According to HSE06, the (11$\bar{2}$0) Co$_4$NiPd surface (space group P3m1) (7.6 Å thick) (remark: doubtful: the run may have ended in a false, metastable or unconverged electronic or spin state) has a magnetic moment per atom of 1.52 μ_B/atom.
According to PBEsol, Fe11CoB4 (space group Pm) has a magnetic moment per atom of 1.31 μ_B/atom.
According to PBEsol, EuCuAuGe2 (space group F222) has a magnetic moment per atom of 1.35 μ_B/atom.
At the r2SCAN level, the (110) Fe$_3$NiPt$_2$ surface (space group P4/mmm) (3.7 Å thick) shows a magnetic moment per atom of 1.88 μ_B/atom.
At the HSE06 level, a (001) film of YMnGe (about 14 Å thick (on the ordered crystal's own axes), with Mg for the outermost Y) shows a magnetic moment per atom of 1.29 μ_B/atom.
At the r2SCAN level, the (110) surface of MnFe2Co (space group Pmm2) (10.2 Å film) shows a magnetic moment per atom of 2.79 μ_B/atom.
At the PBEsol level, the (100) Cu$_2$MnNi surface (space group I4/mmm) (3.5 Å thick) shows a magnetic moment per atom of 1.18 μ_B/atom.
According to r2SCAN, a slab model of the (10$\bar{1}$0) surface of Fe$_4$MoTa (≈8 Å thick, Fe → Ru substitution at the outermost Fe sites) (remark: doubtful) has a magnetic moment per atom of 1.28 μ_B/atom.
At the mBEEF level, the (010) AsCrPd surface (space group Pnma) (3.8 Å thick) shows a magnetic moment per atom of 1.27 μ_B/atom.
At the r2SCAN+rVV10 level, the (010) CoFe$_2$Ni$_3$ surface (space group Cmmm) (20.9 Å thick) shows a magnetic moment per atom of 1.65 μ_B/atom.
According to HSEsol, the (110) CoIr$_2$Zn surface (space group P4mm) (3.8 Å thick) has a magnetic moment per atom of 0.96 μ_B/atom.
At the r2SCAN level, the (100) Co$_2$FeRh surface (space group I$\bar{4}$m2) (7.2 Å thick) shows a magnetic moment per atom of 2.01 μ_B/atom.